DFT results

PET-OMat-S+D3(BJ) (machine-learned potential) run on hcp Kr, at 1.5 GPa finished: C44 = 3.36 GPa, polycrystalline Poisson's ratio ν (Hill average) = 0.425
DFT-r2SCAN run on Nb2NiBi [P21/m, no. 11] finished: lattice parameter along the a axis = 6.043 angstrom, b = 3.697 angstrom, lattice constant c = 6.839 angstrom, crystal density = 10.29 g/cc, average nearest-neighbor distance ⟨dNN⟩ = 2.603 angstrom, conventional-cell β = 106.7 °
DFT-HSE06 run on TiSe [Pnma] finished: computed band gap Eg = 0.00 eV
DFT (LDA) run on VAu [Pm-3m, no. 221] (remark: doubtful) finished: D(E) averaged from about 0.2 eV below to about 0.2 eV above EF = 1.235 states/eV per atom
DFT-HSE06 run on CaSn2S3 [P-3m1, no. 164] finished: E_form = -0.98 eV/atom
LAK run on InAlAs2 [P3m1], -1% biaxial strain in the (11-20) plane finished: strain energy Es = 2.349 meV/atom, mean in-plane stress σ∥ (positive = tensile) = -1.384 GPa
optPBE-vdW run on Ca8Zn6CdIn [Cmmm, no. 65] finished: computed band gap Eg = 0.00 eV
LDA (VWN) run on Ti2IrAl5 [C2/m, no. 12] finished: D(E) averaged from about 0.2 eV below to about 0.2 eV above EF = 0.549 states/eV per atom
DFT-r2SCAN run on CuAl2PSe2 [I-4m2, no. 119] finished: harmonic mean of the directional hole effective masses = 0.550 m_0
DFT-r2SCAN run on IrPb [Cmcm, no. 63] finished: crystal density = 15.71 g/cc, average nearest-neighbor distance ⟨dNN⟩ = 2.782 angstrom, lattice parameter along the a axis = 4.147 angstrom, b = 7.189 angstrom, lattice constant c = 5.663 angstrom, average of the 8 shortest interatomic distances from the Pb site = 3.014 angstrom
DFT-r2SCAN run on Y3AgO [P4/mbm, no. 127], at the lattice parameters of Y3CuO finished: average nearest-neighbor distance ⟨dNN⟩ = 2.495 angstrom, average of the 8 shortest interatomic distances from the Ag site = 3.137 angstrom
SevenNet-l3i5 (machine-learned potential) run on Cr3NiN [P-4m2, no. 115] (remark: doubtful) finished: shear modulus (VRH average) = 67.97 GPa, Hill Young's modulus EH = 192.3 GPa, C11 = 545.1 GPa, C12 = 289.5 GPa, C44 = 43.27 GPa, highest Gamma-point phonon wavenumber of the calculated cell = 633.9 1/cm
vdW-DF-C09 run on NiSi2P3 [Imm2, no. 44], uniaxial [001] strain of -3% finished: D(E) averaged from about 0.2 eV below to about 0.2 eV above EF = 0.263 states/eV per atom
LDA (VWN) run on Ti2Co [I4/mmm, no. 139], uniaxial [110] strain of +2.4% finished: D(E) averaged from about 0.2 eV below to about 0.2 eV above EF = 0.976 states/eV per atom, mean magnitude of the group velocity on the Fermi surface = 2.578 10⁵ m/s, maximum local spin moment = 0.000 μ_B
DFT-PBEsol run on Mo4AlRuN2 [P-6m2], -1.5% uniaxial strain along [11-20] finished: atomic volume = 12.3 Å³/atom
PET-OMat-S (machine-learned potential) run on Ti2Ir2Co2MgGa [P-4m2, no. 115] finished: atomic volume = 13.9 Å³/atom
DFT-r2SCAN run on ZrFe2Sn [Fm-3m, no. 225] finished: polycrystalline Poisson's ratio ν (Hill average) = 0.239, longitudinal sound speed in the polycrystalline material = 6.186 km s⁻¹, isotropic aggregate VS = 3.622 km s⁻¹, Debye characteristic temperature from elastic data = 486.0 K
DFT-PBEsol run on Cs2NaNbOF5 [I4mm, no. 107], uniaxial [110] strain of +1% finished: D(E) averaged from about 0.2 eV below to about 0.2 eV above EF = 0.539 states/eV per atom, strain energy Es = -0.140 meV/atom, σ (uniaxial, tension positive) = 0.467 GPa
DFT-HSE06 run on Ir4B [R-3m, no. 166], at the lattice parameters of Pt4B finished: D(E) averaged from about 0.2 eV below to about 0.2 eV above EF = 0.455 states/eV per atom
N12 run on C16H10ZnN4O2 [P-1], at 2 GPa finished: harmonic mean of the directional hole effective masses = 2.145 m_0
DFT-PBEsol run on B2 CoGa, uniaxial [001] strain of +2.4% finished: D(E) averaged from about 0.2 eV below to about 0.2 eV above EF = 0.592 states/eV per atom, mean magnitude of the group velocity on the Fermi surface = 2.928 10⁵ m/s, strain energy Es = 0.928 meV/atom, σ (uniaxial, tension positive) = 1.147 GPa
DFT-PBEsol run on TaRuCoAl [Pmmm, no. 47] finished: E_form = -0.46 eV/atom
r2SCAN+rVV10 run on CaMnO3 [Pm-3m] (remark: not the ground state) finished: atomic volume = 10.3 Å³/atom
rev-vdW-DF2 run on PdGeS2Se [C2/m, no. 12], (010)-plane biaxial strain: +1.5% finished: effective mass of electrons = 0.38 m_0
DFT-r2SCAN run on MgGeAl2In2O8 [Cm] finished: computed band gap Eg = 2.18 eV
DFT-PBEsol run on TaTi5C2 [Pm] finished: E_form = -0.44 eV/atom
PBEsol+DMFT run on Ti2MnPt2CoAl2 [C222, no. 21], C222-type ordering finished: maximum long-time d-shell magnetic moment in the paramagnetic phase = 0.921 μ_B, largest unscreened (instantaneous) d-shell local moment = 1.819 μ_B, m*/m_band = 2.089
DFT-HSE06 run on Ca2NiN2 [C2/m, no. 12] (remark: doubtful) finished: computed band gap Eg = 0.66 eV
DFT-HSE06 run on B4NP2As [Pm, no. 6] finished: computed lowest direct band-gap energy E_dir = 1.006 eV
DFT-r2SCAN run on Pb3SeTe2 [Cmmm, no. 65], at 4 GPa finished: atomic volume = 28.0 Å³/atom
DFT-HSE06 run on LaPd4Al3 [R-3m] (remark: doubtful: it includes the strain energy of another functional's geometry) finished: E_form = -1.03 eV/atom
DFT-r2SCAN run on Pb2Si5C5Sn2 [R3m, no. 160], at the lattice parameters of Ge2Si5C5Sn2 finished: average nearest-neighbor distance ⟨dNN⟩ = 2.004 angstrom, average of the 4 shortest interatomic distances from the Pb site = 2.496 angstrom